Calculated properties

GGA-PBE predicts that Sc2AsPO8 (I-4m2) has an energy relative to the composition-weighted average of ScPO4 and ScAsO4 in their I41/amd forms of 5.258 meV per atom.